Computed values

With rev-vdW-DF2, we obtain for the band of the bend of OH bonded to In and Si (one mode per cell) at the reacting site after the step In-O-H* + HfCl4 → In-O-HfCl3* + HCl (earlier: InMe3 binds at O-H and loses Me as CH4, then H2O replaces the grafted group's Me with OH, releasing CH4 (twice)) on α-cristobalite SiO2(101) with 4.9 single silanols per nm² (1.6 nm² cell) (remark: such values missed their lab check in r2SCAN+rVV10; the product may have lower forms) a harmonic wavenumber of 1098 1/cm.